Computed values

ωB97X-D3(BJ) gives an intermediate of the gas-phase reaction HfCpCl3 + HOSiH2OSiH2OH → Hf(OSiH2OSiH2OH)Cl3 + CpH (singlet, whose only reacting bonds are the old Hf-C and the old H-O and the new Hf-O and the new H-C; path: direct proton transfer from the second OH; second reactant: a molecular model of a pair of neighbouring silanols; surface modeled: silica) an entropy at 298 K and 1 bar relative to the separated reactants of -203.1 J/(mol K), a Hf-O distance (additional bond between the two reactants) of 1.96 Å, a Hf-O Mayer bond order (additional bond between the two reactants) of 0.98 and a total Hirshfeld charge on the first reactant's atoms of 0.03 e.

DFT-PBEsol gives a 3-atom W cluster on W(110), with half a layer of O in threefold hollows (2×1) (minimum-energy geometry found, adsorbate–surface reaction allowed) (remark: the same calculation in r2SCAN+rVV10 missed its lab check; it reacts with the surface, and a lower structure may well be missing) a binding energy per atom against isolated adatoms (positive if bound) of 1.27 eV, an energy per atom relative to the bulk metal of 1.20 eV and a binding energy per atom against free atoms (positive if bound) of 7.94 eV.

r2SCAN+rVV10 predicts that an O atom (in CHO2; bonded to C, and to Al of the surface) of reacted HCOOH (split into CHO2 (on Al) and H (on O)) on pristine (0001) facet of α-phase Al2O3 (adsorbate coverage of 0.73 per nm²) (remark: other products may be lower) has a bond length O-C of 1.29 Å, a bond length O-Al (to the surface) of 1.80 Å and a height above the adsorbate-free surface's top heavy atom of 2.2 Å.

hybrid DFT (HSE06) gives a single N2 molecule in an interstitial position in low-density (4.75 g/cm³) amorphous InGaZnO4 (averaged over sites bordering voids, Fermi level at the bottom of the conduction band, N2 gas as reference) (remark: a learned potential made the glass; not checked against measurements; without dispersion) a formation energy (charge 0) of -0.08 eV.

transition-state theory on PBEsol gives an isolated Cu adatom on a pseudomorphic Ir monolayer on Rh(111) (remark: not checked against measurements; the added element's arrangement is assumed; only a scale, as the barrier is under 3 kT) a rate per path of hopping in the easiest direction (400 °C) of 1.5e+11 s⁻¹.

rev-vdW-DF2//r2SCAN+rVV10 gives the reaction NH3(g) → N(surface) + 3/2 H2(g) on initially bare Ni(100), after adsorbing 1.0 N per nm² (0.96 nm² cell) (remark: r2SCAN+rVV10 missed its lab check; its electronic state is in doubt) a mean reaction energy (from zero up to this coverage) of -0.25 eV.

DFT (r2SCAN) predicts that Ti-site Li in amorphous TiN (average over sites) (remark: not checked against measurements; a learned potential made the glass; some hops end in hardly any well; sites were chosen for an easy hop of the host's atom) has a barrier to hop into a neighbouring Ti vacancy of 0.13 eV and an activation energy of the vacancy hop relative to Ti's own (barrier difference less binding) of -0.88 eV.

B3LYP-D4/C-PCM predicts that the second intermediate in the aqueous cleavage of the Si-Si bond of SiHF2-SiH3 (a cluster model of silicon) by F⁻ (3 further explicit waters, etchant at 1 mol/L, associative path; at this point: adduct) has a Si-Si distance (bond to the leaving group) of 2.389 Å, a Si-O distance (new bond) of 2.119 Å and an angle between the new bond and the bond to the leaving group of 177 degrees.

rev-vdW-DF2 with spin-orbit coupling gives a 4-layer stack of BN in Ab Bc Ca Ab stacking (stacking order: bottom → top, anions: uppercase) (remark: not checked against measurements) a mean electrostatic potential at layer 2's atoms minus layer 1's (from the bottom) of 162.6 mV, a mean electrostatic potential at layer 3's atoms minus layer 2's (from the bottom) of 141.3 mV and a mean electrostatic potential at layer 4's atoms minus layer 3's (from the bottom) of 108.0 mV.

r2SCAN+rVV10//rev-vdW-DF2 gives CNC(CH3)NC/Ru(10-15) (remark: the same calculation in rev-vdW-DF2 missed its lab check) a formation energy (against CH4(g), NH3(g) and H2(g)) of 4.64 eV.

ωB97M-V//ωB97X-D3(BJ) predicts that the gas-phase dissociative electron attachment e⁻ + GaMePh → GaMe + Ph⁻ (remark: not checked against measurements) has a thermochemical threshold energy at 0 K of 0.70 eV.

optB88-vdW//r2SCAN+rVV10 gives the reaction N-H* + RuCpEt(CO)2 → N-Ru(C5H5)(CO)2* + C2H6 (RuCpEt(CO)2 = dicarbonyl(cyclopentadienyl)(ethyl)ruthenium) on AlN(0001) with θ(NH2) = 0.75 and θ(NH3) = 0.25 per top-layer Al atom (1.00 nm² supercell) (remark: not checked against measurements; the polar slab has an unscreened field) a reaction energy (from the separated reactants to the adsorbed products) of -0.06 eV, a reaction energy (from the separated reactants to the separated products) of 0.35 eV and a desorption energy of the gaseous product of 0.41 eV.

r2SCAN+rVV10 predicts that an unsupported (110) nanosheet comprising 8 cationic layers of t-HfO2 (P42/nmc) (orientation given in the axes of a 3.6 × 3.6 × 5.2 Å cell, both faces clean) (remark: not checked against measurements; it may have no barrier to the lower form; only metastable) has a mean bond length of O bound to 2 cations (at the surface) of 2.03 Å, a mean Bader charge of O bound to 2 cations (at the surface) of -1.27 e, a mean bond length of O bound to 3 cations (at the surface) of 2.09 Å, a mean Bader charge of O bound to 3 cations (at the surface) of -1.32 e, a mean bond length of O bound to 4 cations (at the surface) of 2.24 Å and a mean Bader charge of O bound to 4 cations (at the surface) of -1.34 e.

r2SCAN-D4//ωB97X-D3(BJ) predicts that the reactant complex of the gas-phase protolysis SiH2Cl2 + N2H4 → SiH2ClNHNH2 + HCl (singlet) (remark: not checked against measurements) has an enthalpy at 298 K relative to the separated reactants of -27.7 kJ/mol.

ωB97M(2)//PBE0-D3(BJ) predicts that the gas-phase reaction Ta(NtBu)(NEtMe)3 + SiH4 → Ta(NtBu)H(NEtMe)2 + SiH3(NEtMe) (remark: not checked against measurements; the saddle lies below the separated products) has an activation enthalpy at 298 K (one step, from separated reactants) of 38.7 kJ/mol.

DFT (LDA) gives w-GaN with 12.5% Ti and 4.17% compensating vacancies on the cation sublattice (0 GPa, Ga40Ti6N48 quasirandom supercell, single configuration, one polar domain) (remark: not checked against measurements) a piezoelectric constant e33 of 1.02 C/m², a piezoelectric constant e31 of -0.36 C/m², a piezoelectric constant e15 of -0.26 C/m² and a piezoelectric constant e31,f of a clamped film of -0.69 C/m².

RPBE//rev-vdW-DF2 predicts that the reaction MoO2Br2* + Al* → MoO2Br* + AlBr* on the Mo(110) surface (remark: this method puts whole depositions too far uphill) has a reaction energy (each species adsorbed separately) of -0.20 eV.

hybrid DFT (HSE06) predicts that Cl_O in amorphous In-Ga-Zn-O (In:Ga:Zn = 2:1:1) (O site, d(O–Zn) = 1.99, 2.02 Å and d(O–In) = 2.15, 2.17 Å in the defect-free cell, E_F = E_CBM, chemical potentials from ½Cl2 and ½O2) (remark: a learned potential made the glass; not checked against measurements; one site in one model) has a formation energy (charge +1) of 1.88 eV.

rev-vdW-DF2 predicts that Ta(NH2)Cl3 adsorbed on N-terminated ε-TaN(10-11) (remark: this method missed its lab check; some starts fell apart, so it may be short-lived) has a formation energy (against Ta(s), HCl(g), NH3(g) and H2(g)) of -7.11 eV.

hybrid DFT (HSE06) gives Al on Hf's site in a stack of amorphous HfO2 and amorphous SiO2 between TiN(001) electrodes with 1.7 more O per nm² (2.4 Å from the electrode's outer plane at interface 1 (with the amorphous HfO2), at a site bonded to 1 N + 6 O, 8.6×10¹³ per cm²) (remark: one site in one model; only its sign was checked against measurements) a shift of the electron barrier (positive if the effective work function rises) of 0.23 eV.

ωB97M-V//PBE0-D3(BJ) predicts that the gas-phase reaction Zn(acac)2 + NH3 → Zn(NH2)(acac) + Hacac (acac: acetylacetonato) (remark: not checked against measurements) has a reaction enthalpy at 298 K of 112.3 kJ/mol, a Gibbs energy of reaction at 298 K and 1 bar of 94 kJ/mol, a Gibbs energy of reaction at 500 K and 1 bar of 81 kJ/mol and a Gibbs energy of reaction at 700 K and 1 bar of 67 kJ/mol.

DFT (LDA) predicts that calcium- and tantalum-codoped wurtzite AlN, with 33.3% and 16.7% of cation sites occupied, respectively (0 GPa, Al24Ca16Ta8N48 quasirandom supercell, single configuration, one polar domain) (remark: the same calculation in r2SCAN+rVV10 missed its lab check; uncertain, as one strain is very soft; functionals disagree widely) has a piezoelectric constant d33 of 77.4 pm/V.

transition-state theory on rev-vdW-DF2//r2SCAN+rVV10 (no better than guessing on published processes) gives the initial uptake of tricarbonyl(trimethylenemethane)ruthenium after the inhibitor pyridine (100 Pa; a layer with a one-molecule gap in each cell wherever it stays) on adsorbate-free TiN(100) versus a-Si3N4 with coverages of 4.3 NH2 nm⁻² and 4.3 NH nm⁻² (at 10 Pa precursor) (remark: this method missed its lab check on sticking probabilities; first steps on ideal surfaces, not a film's selectivity; one patch of a glass that a learned potential made; the limits are for a further step that takes 1 s or no time; the slab has a lower form; this approach missed its lab check on selectivity; uptake on TiN(100) may be too low) a lower limit of log10 of the uptake rate on TiN(100) over that on Si3N4 (150 °C) of -15.2, a lower limit of log10 of the uptake rate on TiN(100) over that on Si3N4 (250 °C) of -13.4, a lower limit of log10 of the uptake rate on TiN(100) over that on Si3N4 (350 °C) of -13.2, a upper limit of log10 of the uptake rate on TiN(100) over that on Si3N4 (150 °C) of -10.0, a upper limit of log10 of the uptake rate on TiN(100) over that on Si3N4 (250 °C) of -7.8 and a upper limit of log10 of the uptake rate on TiN(100) over that on Si3N4 (350 °C) of -6.3.

DFT (r2SCAN) gives an O atom (bonded to 3 Ga; 2.60 Å from the defect) at interstitial H (charge -1; as H on metal; nearest metals Ga at 1.7 Å, Zn at 1.7 Å, Ga at 2.5 Å, Zn at 2.7 Å and Ga at 3.0 Å) in amorphous mixed oxide of indium, gallium and zinc in the atomic proportions 1:2:1 (remark: not checked against measurements; a learned potential made the glass; usually not the lowest form at this charge; includes a lasting rearrangement of the glass; without the cell's charged background, about 0.2 eV higher per unit of positive charge; with the core hole its sign may differ) an initial-state O 1s binding-energy shift (relative to its element's mean in the defect-free film) of 0.27 eV and an initial-state O 1s binding-energy shift (relative to the same atom without the defect) of 0.29 eV.

r2SCAN on r2SCAN+rVV10 geometries predicts that Al in place of Hf paired with a vacancy of O at the 180° domain wall on (010) in polar orthorhombic (Pca21) HfO2 (with the tetragonal pattern reversed and the polar layers in register, which is locally Pbca, charge +1, defect at (0, 0, 0) and (0.25, -0.25, 0.25) of the non-polar parent's cell, 3-fold O site, one defect per 53 Å² of wall, wall moving with oxygen staying in its cation tetrahedron) (remark: not checked against measurements; the top may be too high, as the path runs back on itself; uncorrected for its images' field, which can attract the wall) has a barrier for the wall to step through the defect (easier direction) of 1.213 eV, a barrier for the wall to step through the defect (harder direction) of 1.374 eV, a highest overall climb for the wall to pass the defect (easier direction) of 2.063 eV and a highest overall climb for the wall to pass the defect (harder direction) of 2.405 eV.

harmonic transition-state theory on rev-vdW-DF2 gives CH3CH(CH)NCH(ads) → CH3CHCH(ads) + HCN(ads) on mixed-terminated (Al/Co) CoAl(110) (remark: this method missed its lab check on barriers) a log10 of the forward rate constant in s⁻¹ (200 °C) of 8.6, a log10 of the forward rate constant in s⁻¹ (300 °C) of 9.5, a log10 of the forward rate constant in s⁻¹ (400 °C) of 10.1 and a log10 of the backward rate constant in s⁻¹ (300 °C, per site at unit coverages) of 1.3.

r2SCAN+rVV10 gives a surface Pd atom (bonded to 9 Pd, and to Si of the adsorbate; 0.1 Å above the adsorbate-free surface's top heavy atom) beside the adsorbed product of the step SiMe3(NMe2) → SiMe3* + NMe2* on clean Pd(111) (adsorbate coverage of 0.95 per nm²) (remark: the product may have lower forms) a shortest bond length Pd-Pd of 2.74 Å, a longest bond length Pd-Pd of 2.81 Å and a bond length Pd-Si (to the adsorbate) of 2.30 Å.

HSE06 on r2SCAN geometries predicts that an O atom (bonded to 4 In; 3.25 Å from the defect) at an O vacancy (charge 0; the missing O was bonded to 3 In; nearest metals In at 1.9 Å, In at 2.0 Å, In at 2.3 Å, In at 3.5 Å and In at 3.8 Å) in amorphous mixed oxide of indium, gallium and zinc in the atomic proportions 10:1:1 (remark: such values missed their lab check; a learned potential made the glass; it may ionize in a larger cell) has a quadrupole coupling C_Q of ¹⁷O of 3.20 MHz.

r2SCAN+rVV10 gives SiMe3(OH) adsorbed on bare CoSi2(111), ending in a Si-Co-Si trilayer (non-dissociative adsorption, θ = 0.91 nm⁻²) (remark: not checked against measurements) an adsorption energy (negative if bound) of -0.95 eV.

HSE06 on r2SCAN geometries gives a Ga atom (bonded to 4 O; 2.42 Å from the defect) at interstitial H (charge -1; as H on metal; nearest metals Ga at 1.6 Å, Ga at 2.4 Å, In at 2.4 Å, Zn at 2.5 Å and Zn at 3.2 Å) in amorphous mixed oxide of indium, gallium and zinc in the atomic proportions 1:1:2 (remark: such values missed their lab check; a learned potential made the glass; usually not the lowest form at this charge) a quadrupole coupling C_Q of ⁷¹Ga of -15.4 MHz.

r2SCAN+rVV10 predicts that one NH3 molecule in normal-density amorphous SiO2 generated by bond switching (at the transition state in the bottleneck of one simulation cell, within a ring of 7 Si and 7 O, centered 2.33 Å from the nearest atom of the unperturbed glass, shortest contact H···O 1.99 Å) (remark: the glass is a bond-switching model) has a Bader charge of the molecule of 0.01 e, a longest bond length in the molecule of 1.014 Å, a largest displacement of an atom of the glass of 0.34 Å and a strain energy of the glass of 0.37 eV.

ωB97M-V without VV10//ωB97X-D3(BJ) predicts that gaseous PtBr3 (name: platinum tribromide) (remark: not checked against measurements) has a mean static electronic polarizability of 18.2 Å³.